Computed values

At the ωB97M-V//ωB97X-D3(BJ) level, gaseous WFCl5 (name: pentachlorofluorotungsten) (remark: not checked against measurements) shows an ionisation energy (vertical) of 11.38 eV and an IP_ad of 10.28 eV.

At the rev-vdW-DF2//r2SCAN+rVV10 level, the reaction HfI4 → HfI3* + I* on amorphous Al2O3 with 7.2 OH per nm² (1.11 nm² cell) (remark: r2SCAN+rVV10 missed its lab check on barriers; one patch of a glass that a learned potential made; other bonds change too; the slab has a lower form) shows an E_TS relative to the separated reactants of -1.73 eV.

According to rev-vdW-DF2, an ordered monolayer of the silanetriol C10H7F17O3Si (O-H* + R-Si(OH)3 → O-Si(OH)2R* + H2O, R = 1H,1H,2H,2H-perfluorodecyl) on α-quartz SiO2(0001) with 9.7 geminal silanols per nm² (remark: this kind of calculation missed its lab check; the silanes aren't cross-linked) has a surface coverage giving the lowest energy per molecule, out of 2.44 and 3.25 of 2.44 molecules/nm².

According to r2SCAN-D4//ωB97X-D3(BJ), the gas-phase dissociative ionization e⁻ + AsFCl → AsF + Cl⁺ + 2 e⁻ (remark: not checked against measurements) has a thermochemical threshold E_th(0 K) of 16.42 eV.

At the GGA-PBEsol level, D019 Cd3Mg (crystal structure from r2SCAN) shows a ⟨v_F⟩ of 11.4 ×10⁵ m/s.

According to rev-vdW-DF2, a stack of MoSe2, WSe2 and WSe2 (bottom to top) in AbA CaC BcB stacking (stacking sequence read from the bottom up, capital letters denote anions, lattice-matched by strain) (remark: not checked against measurements) has an a of 3.297 Å, an interlayer E_bind (per interface) of 22.45 meV/Å², an electrostatic potential of the top vacuum region relative to the bottom one of 148.3 mV and an out-of-plane dipole moment per unit area P_2D (positive upward) of 1.313 pC/m.

According to CCSD(T)//ωB97X-D3(BJ), gaseous Ge(vinyl) (name: vinylgermanium) (remark: not checked against measurements) has an ionisation energy (vertical) of 7.01 eV, an IP_ad of 6.86 eV, a vertical electron affinity EA_v of 0.93 eV, an electron affinity E(optimized neutral) − E(optimized anion) of 1.08 eV and an anion VDE of 1.07 eV.

At the r2SCAN+rVV10 level, the Ru monomer on Mo(110) with a quarter of the first-layer atoms replaced by Sn (remark: the added element's arrangement is assumed) shows an energy change when the adatom swaps with a surface atom of -0.959 eV.

At the r2SCAN+rVV10 level, wurtzite-type Al0.67Sc0.33N with indium substituted on 16.7% of the cation sites (unstressed single-domain crystal, disorder represented by a single Al24Sc16In8N48 quasirandom cell) (remark: not checked against measurements) shows a piezoelectric coefficient e33 of 2.27 C/m², a piezoelectric coefficient e31 of -0.70 C/m², a piezoelectric coefficient e15 of -0.28 C/m² and an e31,f of -2.09 C/m².

According to LAK + Boltzmann transport with a constant mean free path, NiPd2Te2 [Ibam, orthorhombic] (structure optimized with r2SCAN, axes chosen so that b > a > c) (remark: not checked against measurements) has a transverse orbital magnetoresistance Δρ/ρ at Bλ = 100 T nm (averaged over three axes) of 4.4 %, a transverse orbital magnetoresistance Δρ/ρ at Bλ = 1000 T nm (averaged over three axes) of 76 %, a longitudinal orbital MR (three-axis average, field × mean free path = 100 T nm) of 1.8 % and a longitudinal orbital MR (three-axis average, field × mean free path = 1000 T nm) of 28 %.

According to GGA-PBEsol, arsenic in an interstitial position (As_i) in monoclinic HfO2 (in the lowest-energy configuration along its migration path) (remark: not checked against measurements) has a lowest principal elastic dipole moment at charge +3 and E_F = E_v (positive sign: defect expands the lattice) of 11.7 eV, an intermediate principal value of the elastic dipole tensor (positive = expansive) for charge state +3, Fermi level at the VBM of 21.4 eV and a largest principal elastic dipole component, q = +3, Fermi level referenced to and set at the VBM (positive sign for lattice dilation) of 29.7 eV.

According to GGA-PBEsol, Al-substituting Ru at the [001] symmetric tilt Σ5 (310) grain boundary in CsCl-type RuAl (0.84 nm² per antisite atom) (remark: not checked against measurements) has an E_seg(free surface) − E_seg(interface) per antisite atom in the Rice-Wang model, with E_seg negative if bound and the surface site the one left by cleavage of 1.36 eV.

According to ωB97M-V//r2SCAN+rVV10, the etch reaction AlF3(s) + 2 CH3CN(g) → AlF3(CH3CN)2(g) of bulk crystalline AlF3 [R-3c] (remark: only r2SCAN+rVV10 has a lab check's verdict) has an overall reaction energy per atom removed of 1.43 eV.

At the CCSD(T)//ωB97X-D3(BJ) level, the gas-phase ion-pair formation e⁻ + IrH(CO) → IrH⁻ + CO⁺ + e⁻ (remark: not checked against measurements) shows a thermochemical threshold E_th(0 K) of 15.03 eV.

According to GGA-PBEsol, N atoms randomly occupying interstitial sites in Al3Sc [Pm-3m, cubic] (c = 12.0/100 per lattice site) has a crystal density of 3.16 g/cm³ and a volume dilatation referred to a perfect lattice of as many sites (uncertain by no less than 0.5 percentage points) of 3.0 %.

According to r²SCAN, Ta at the (20-21)[1-210] symmetric tilt grain boundary in hcp Ru (substituting on the most compressed Ru site, one solute atom per 0.72 nm²) (remark: this method missed its lab check) has a ΔE_seg (bulk Ru substitutional reference, negative = exothermic segregation) of 0.12 eV.

According to rev-vdW-DF2, Al(Me-amd)(CH3) adsorbed on Al-terminated θ-CuAl2(001) (Me-amd: N,N'-dimethylacetamidinate) has a work function shift on adsorption at 1 adsorbate per 1.46 nm² of -0.34 eV and a highest adsorbate normal-mode frequency (harmonic approximation) of 3012 cm⁻¹.

At the ωB97M-V//r2SCAN+rVV10 level, the reaction H* + H* → H2(g) (recombinative desorption) at neighbouring atoms of two dimers in one row (Si-H and Si-H) on H-covered Si(001)-2×1, with one Sn atom in the nearest like top site that isn't bonded to the site (A = 2.36 nm² per surface cell) (remark: r2SCAN+rVV10 missed its lab check on barriers) shows an E_act of 2.82 eV, an E_b,rev referenced to the adsorbed products of 0.16 eV and a max(E_j − E_i) over all states i and later states j of the reaction path, including the desorbed state of 2.82 eV.

According to r²SCAN, tetragonal (P42/nmc) ZrO2 with Ce on 6.25% of the cation sites (clamped to the polar phase's (001) plane at 0% biaxial strain, in its own lowest orientation, one quasi-random Zr30Ce2O64 cell) (remark: not checked against measurements) has a shortest pseudocubic lattice parameter of 5.098 Å, a pseudocubic lattice parameter b_pc, with a_pc ≤ b_pc ≤ c_pc of 5.112 Å and a longest pseudocubic lattice constant of 5.305 Å.

At the r2SCAN+rVV10 level, a Mo atom (in Cl3MoO; bonded to O and 3 Cl, and to 2 Ir of the surface) of reacted MoOCl4 (split into Cl3MoO (on Ir) and Cl (on Ir)) on bare Ir(111) (coverage 0.98 per nm²) (remark: other products may be lower) shows a length of the Mo–O bond of 1.77 Å, a length of the shortest molybdenum–chlorine bond of 2.29 Å, a maximum Mo–Cl bond length of 2.51 Å, a d_min(Mo_ads–Ir_surf) of 2.39 Å, a max. Mo-Ir bond length (adsorbate-substrate) of 3.03 Å and a vertical distance above the highest heavy atom of the adsorbate-free surface of 2.2 Å.

According to HSE06 + transition-state theory with a kT/h prefactor, an O vacancy near the interface of amorphous Al2O3 on amorphous InGaZnO4 (2.4 Å into the amorphous InGaZnO4 from interface 1, total charge +2, reaction: H in the O vacancy + H on a nearby anion → the vacancy + H2) (remark: one path at one site in one model; not checked against measurements) has a zero-point-corrected log10 of the reverse reaction rate in s⁻¹ at 125 °C of 9.9 and a zero-point-corrected log10 of the reverse reaction rate in s⁻¹ at 400 °C of 11.4.

According to transition-state theory on HSE06-D3(BJ)//r2SCAN+rVV10, bis(ethylcyclopentadienyl)ruthenium adsorbed on a full inhibitor layer of butanethiol (bound by BuSH + OH* → C4H9S* + H2O; 5.2 per nm²) on a-InGaZnO4 with an OH site density of 6.9 sites/nm² (lateral cell area 1.16 nm², under 10 Pa of gas) (remark: not checked against measurements; one patch of a glass that a learned potential made; the slab has a lower form; with estimated vibrations) has a log10 θ_eq of the intact molecule at 250 °C, neglecting reactions of -8.3.

According to GGA-PBEsol, wurtzite-type GaN with scandium substituted on 16.7% of the cation sites ((0001) film, equibiaxial strain -2%, one SQS realization, cell contents Ga40Sc8N48) (remark: not checked against measurements) has a c-axis longitudinal acoustic velocity with piezoelectric stiffening of 7.74 km s⁻¹.

At the r2SCAN+rVV10 level, adsorbed HBr on an unsupported WS2 monolayer (molecularly adsorbed at 0.72 per nm²) shows a minimum H-bond length, adsorbate Br-H···S (H···acceptor distance) of 2.48 Å and a maximum adsorption-induced Br–H bond length change of 0.010 Å.

At the optB88-vdW//r2SCAN+rVV10 level, RuO4 adsorbed on a full inhibitor layer of butylamine (bound by BuNH2 → C4H11N*; 1.7 per nm²), less one molecule per cell, on amorphous Si3N4 with 4.3 NH2 and 4.3 NH per nm² (1.16 nm² cell) (remark: not checked against measurements; a better pose may have been missed; one patch of a glass that a learned potential made; the adsorbed precursor is ionized, so this holds only at about one per cell; the slab has a lower form) shows a ΔE_ads for the molecularly adsorbed state (negative = stable) of -1.02 eV.

At the PBE0-D3(BJ)//ωB97X-D3(BJ) level, gaseous ReO(NMe2)⁻ (doublet, anion of: (dimethylamido)oxorhenium) shows a relative electronic energy of the quartet state (doublet = 0) of 0.23 eV.

According to ωB97M-V with measured sublimation enthalpies and rev-vdW-DF2's formation energy of the solid, the reaction consuming 2 Ru(CO)4(g) and 3 SiH3N(CH3)2(g) and releasing 3 CH3NCH2(g), 8 CO(g) and 6 H2(g) per Ru2Si3(s) formed (remark: this method missed its lab check) has a ΔH(298 K) of reaction of 1.02 eV.

At the LDA level, Mg-doped m-Hf0.5Zr0.5O2 (P21/c), 3.12 cat% Mg, with 1.56% compensating O vacancies (Zr16Hf15MgO63 SQS supercell, one configuration, matched to the polar phase's (111) plane at +1% biaxial strain, own lowest-energy orientation) (remark: not checked against measurements) shows a mean static dielectric constant at fixed strain of 19.3, a clamped out-of-plane static dielectric constant, long axis tilted ~55° and 2-fold axis ~55° from the film normal, the normal lying within the obtuse angle of 20.6, an average ion-clamped dielectric constant ε_∞ of 5.26, a minimum principal value of the static relative permittivity tensor at fixed strain of 17.1, an intermediate principal clamped static permittivity ε^S of 19.7 and an ε_max^S (static, largest principal value) of 21.1.

At the PBE0-D3(BJ)//ωB97X-D3(BJ) level, the post-abstraction complex for PtF6 + SiH3 → PtF5 + SiH3F (gas phase) (calculated as a doublet) (remark: not checked against measurements; strong spin-orbit coupling is left out) shows a H − H(separated reactants) at 298 K of -504.5 kJ mol⁻¹.

According to rev-vdW-DF2 with HSE06 band edges, hydrogen in an interstitial position (H_i) in Ge (chemical potentials referenced to the elemental phases) (remark: an unsure finite-size correction; not checked against measurements) has a formation energy ΔE_f with the Fermi level at the center of the bandgap of 1.37 eV and a most stable charge state with the Fermi level at midgap of -1 e.

At the r2SCAN+rVV10//rev-vdW-DF2 level, Ta(CH3O)2 adsorbed on N-terminated ε-TaN(10-11) (remark: the same calculation in rev-vdW-DF2 missed its lab check) shows a formation energy taking Ta(s), CH4(g), H2O(g) and H2(g) as the reference states of -1.18 eV.

According to LDA, Hf0.5Zr0.5O2 (Pca2₁) (Hf16Zr16O64 SQS supercell, one configuration, matched to the polar phase's (001) plane at -2% biaxial strain, own lowest-energy orientation) (remark: not checked against measurements) has a total energy difference with respect to the Pca2_1 ferroelectric film of -24.2 meV per formula unit.